At the r2SCAN meta-GGA level, Pd₂Si₂Tm [I4/mmm] shows a d_NN(Si–Si) of 2.29 Å, a distance between the nearest palladium and silicon atoms of 2.44 Å and a distance between the nearest thulium and silicon atoms of 3.12 Å.